| Crystal | Space group | Functional | Remark | Result |
|---|---|---|---|---|
| Y5Pt4 | Pnma, orthorhombic | r2SCAN meta-GGA | - | bulk elastic modulus 94 GPa |
| Al5O8 | P63mc, hexagonal | r2SCAN meta-GGA | - | magnetization M 0.1 μB/atom |
| NiGa2TeO6 | C2/c, monoclinic | r2SCAN+U | - | average Bader volume of Ni 9.2 Å3; average Bader volume of Ga 8.6 Å3; average Bader volume of Te 14.7 Å3; average Bader volume of O 12.9 Å3 |
| Y5Al2Sn | I4/mcm, tetragonal | r2SCAN meta-GGA | - | net spin moment with SOC 0.71 μB per formula unit |
| Pd14AgAu | Amm2 | r2SCAN meta-GGA | - | minimum silver–gold bond distance d_min 2.77 Å; dNN(Pd–Pd) 2.77 Å |
| Ca3YAl8 | R3m, rhombohedral | r2SCAN meta-GGA | - | color coordinate L* 80; a* value -3; colour coordinate b* -4; C* value in CIELAB color space 5 |
| lithium tartrate | P21/c, monoclinic | r2SCAN+rVV10 | - | G-modulus 19.7 GPa; Young's modulus of elasticity 50.0 GPa; lateral contraction ratio ν 0.27; ρ_calc 1.91 g cm⁻³; bulk modulus B 31.8 GPa; universal anisotropy index A^U 2.7 |
| YMoF6 | R-3, rhombohedral | r2SCAN+U | - | ΔE_hull 53 meV atom⁻¹; ρ_calc 3.47 g cm⁻³ |
| Cs2NaCrH6 | P-3m1, trigonal | r2SCAN meta-GGA | - | me* 1.20 m₀ |
| La4GeSbTe2 | P2/m | r2SCAN+rVV10 | metallic, and in good metals electrons carry most of the heat | ratio of bulk to shear moduli (K/G) 1.76; longitudinal sound velocity vL 4.07 km/s; transverse elastic wave velocity vt 2.31 km/s; average sound velocity 2.57 km/s; T_Debye 238 K; κ_min 0.47 W/m-K |
| Sr2CaSbO6 | P21/c, monoclinic | r2SCAN meta-GGA | - | stiffness coefficient c44 56.0 GPa; stiffness coefficient c55 49.1 GPa; stiffness coefficient c66 60.3 GPa; stiffness coefficient c15 -1.6 GPa; stiffness coefficient c25 10.4 GPa; stiffness coefficient c35 -12.5 GPa |
| Mg2Co2Ge | P4/mbm, tetragonal | r2SCAN + SOC | - | mL(Co) with spins along the c direction 0.068 μB; orbital moment per Co atom (M ∥ a) 0.061 μB |
| Sr2NiCu3Ge4 | P-4m2, tetragonal | r2SCAN meta-GGA | - | C_abs/V of a small sphere in water (400–700 nm) 28 μm²/μm³; C_abs/V of a small sphere in water (700–1350 nm) 4.9 μm²/μm³ |
| MgSbH | P2/m, monoclinic | HSE06 hybrid DFT | - | calculated band-gap energy 0.0 eV |
| Ba6Cd2In | Fmmm, orthorhombic | r2SCAN meta-GGA | - | number of electrons in occupied 5p states per In atom 3.4; occupied In 5p band centre relative to EF -0.90 eV |
| Mg2In2Bi | P-1 | r2SCAN+rVV10 | - | atomic volume 25 A^3/atom |